[LAK with a full core hole on r2SCAN geometries] a-InGaO (In:Ga = 2:1), O atom (of a hydroxyl; neighbours Ga at 1.90 Å (which has 5 O), In at 2.08 Å (5 O); H at 0.987 Å; 0.99 Å from the defect) at interstitial H (charge +1; as a hydroxyl; nearest metals Ga at 2.5 Å, In at 2.7 Å, In at 2.8 Å, Ga at 3.1 Å and In at 3.1 Å), spectrum broadened by 1 eV, photon energies calibrated using the experimental ZnO peak (remark: not checked against measurements; a learned potential made the glass; includes a lasting rearrangement of the glass): peak cross-section of the O K-edge absorption (1st of 2 peaks) = 1.14 Mb, peak cross-section of the O K-edge absorption (2nd of 2 peaks) = 1.25 Mb
[LAK with a full core hole on r2SCAN geometries] amorphous Ga-Zn oxide (Ga:Zn = 5:1), O atom (neighbours Ga at 1.94 Å (which has 3 O), Zn at 2.01 Å (4 O), Ga at 2.03 Å (4 O), Ga at 2.05 Å (5 O); 2.3 Å from the defect) at an O vacancy (charge 0; the missing O was bonded to 3 Ga; nearest metals Ga at 1.5 Å, Ga at 1.6 Å, Ga at 2.1 Å, Ga at 3.6 Å and Ga at 3.7 Å), 1 eV broadening, energy scale calibrated to ZnO's measured peak (remark: not checked against measurements; a learned potential made the glass): peak cross-section of the O K-edge absorption (1st of 5 peaks) = 1.29 Mb, peak cross-section of the O K-edge absorption (2nd of 5 peaks) = 0.69 Mb, peak cross-section of the O K-edge absorption (3rd of 5 peaks) = 0.60 Mb, peak cross-section of the O K-edge absorption (4th of 5 peaks) = 0.65 Mb, peak cross-section of the O K-edge absorption (5th of 5 peaks) = 0.40 Mb
[r2SCAN with half a core hole] amorphous InGaZnO4 (cooled at 3 K/ps), O atom (neighbours Ga at 1.93 Å (which has 5 O), Ga at 1.99 Å (5 O), In at 2.26 Å (6 O), In at 2.27 Å (6 O); 1.67 Å from the defect) at an O vacancy (charge +2; the missing O was bonded to 3 Ga; nearest metals Ga at 1.6 Å, Ga at 2.1 Å, Ga at 2.7 Å, Ga at 2.7 Å and In at 3.2 Å), 1 eV broadening, energy scale calibrated to ZnO's measured peak (remark: not checked against measurements; a learned potential made the glass; includes a lasting rearrangement of the glass): peak cross-section of the O K-edge absorption (1st of 2 peaks) = 1.26 Mb, peak cross-section of the O K-edge absorption (2nd of 2 peaks) = 1.06 Mb
[r2SCAN with a full core hole] amorphous In-Ga-Zn oxide (In:Ga:Zn = 2:1:2), O atom (neighbours Zn at 1.91 Å (which has 4 O), Zn at 1.91 Å (4 O), In at 2.07 Å (6 O)), defect-free, quenched sample 7, 1 eV broadening, energy scale calibrated to ZnO's measured peak (remark: not checked against measurements; a learned potential made the glass): peak cross-section of the O K-edge absorption (1st of 2 peaks) = 0.98 Mb, peak cross-section of the O K-edge absorption (2nd of 2 peaks) = 0.36 Mb
[r2SCAN with half a core hole] amorphous In-Ga oxide (In:Ga = 1:5), O atom (neighbours Ga at 1.87 Å (which has 5 O), Ga at 1.88 Å (4 O), Ga at 1.96 Å (4 O); 2.87 Å from the defect) at an O vacancy (charge +2; the missing O was bonded to 2 In and 2 Ga; nearest metals Ga at 2.0 Å, In at 2.4 Å, In at 3.0 Å, Ga at 3.1 Å and In at 3.3 Å), 1 eV broadening, energy scale calibrated to ZnO's measured peak (remark: not checked against measurements; a learned potential made the glass; includes a lasting rearrangement of the glass): peak cross-section of the O K-edge absorption (1st of 2 peaks) = 0.97 Mb, peak cross-section of the O K-edge absorption (2nd of 2 peaks) = 1.16 Mb